crystal  case  theory  remark  electric quadrupole interaction constant C_Q(⁶⁷Zn) [MHz]
amorphous InGaZnO4 (a-InGaZnO4)  Zn atom (bonded to 5 O; 2.86 Å from the defect) at interstitial H (charge -1; as a hydroxyl; nearest metals Ga at 2.4 Å, Ga at 2.6 Å, Zn at 2.9 Å, In at 2.9 Å and Zn at 3.0 Å)  LAK on r2SCAN geometries  such values missed their lab check; a learned potential made the glass; it may ionize in a larger cell; metals trap two of the electrons, and in HSE06 such forms are almost never as stable as charge +1; includes a lasting rearrangement of the glass  -17.7